Calculated properties

Q: What does HSE06 give for AgCsSiCl₆ in #113?
A: The theoretical min. direct gap is 4.18 eV.

Task: estimate the HSEsol result for TiIn₂Cl₆ in #225.
Answer: theoretical min. direct gap 2.53 eV, ρ 3.58 g/cm3 and energy above the lowest-energy combination of other phases 35 meV/atom